Formula, Space group, System, Method, Remark, Result, measured
tetragonal CsSc3Ir11Sb2 (cesium scandium iridium antimonide), P4/mmm, -, r2SCAN, -, volume per atom 18.8 A^3/atom, -
tetragonal Zr2Si (zirconium silicide), I4/mcm, (110) facet, r2SCAN, -, surface formation energy 2.32 J/m^2, -
monoclinic HfSe2Cl2, C2/m, (11-2) facet, r²SCAN+rVV10, -, surface formation energy 0.24 J/m^2, -
rhombohedral TcIn22Sc8CaS48, R3, -, r2SCAN, -, calculated VBM–CBM gap 1.32 eV, -
La5Ti2O12, C2/m, -, r2SCAN, with most of the surface rearranged, elongation of the Wulff polyhedron 1.37; flatness of the minimum-surface-energy crystal shape 1.16; percentage of total facet area from the dominant form in the equilibrium morphology 49 %; average surface energy of the equilibrium crystal shape 0.68 J/m^2; energy of formation of a 5 nm nanocrystal -3.433 eV/atom; ECS sphericity 0.88, -
hexagonal Hf2Ta6N9 (hafnium tantalum nitride), P-6m2, -, r2SCAN, -, magnetic moment per atom 0.00 μ_B/atom, -
orthorhombic PoO2, Pbca, -, r2SCAN, -, calculated density 8.99 g cm⁻³; ΔE vs. competing phases 33 meV atom⁻¹; energy of cohesion 3.67 eV/atom, "PoO2 (cubic, Fm-3m): density = 8.9 g/cm³ (298 K)"
CsAl3Sb2Te2, C2/c, -, r²SCAN+rVV10, -, volume per atom 34.4 A^3/atom, -
monoclinic AuCsTeSe2, C2/m, -, r²SCAN+rVV10, -, volume per atom 33.3 A^3/atom, -
monoclinic Cu2ReO5 (copper rhenium oxide), C2/m, -, r2SCAN, -, E_form -1.20 eV/atom, -
L1₂-ordered AgPt3, -, -, r2SCAN, -, K_0 223 GPa, -
monoclinic RuTiGa14Bi8O36, P2, -, DD-r²SCANH with spin-orbit coupling, -, calculated VBM–CBM gap 2.68 eV, -
cubic In5Cu3As2Se6, I-43m, -, r²SCAN+rVV10, -, E_form -0.49 eV/atom, -
monoclinic Co12Al11P (cobalt aluminum phosphide), C2/m, -, r2SCAN, -, G 124 GPa; elastic modulus (E) 305 GPa, -
Sc5Zr2Ta3Os10, I4/mmm, (116) surface, r2SCAN, -, surface formation energy 3.01 J/m^2, -
monoclinic Ta2Sc7NaC6Cl6, C2/m, -, r2SCAN, -, E_form -1.53 eV/atom, -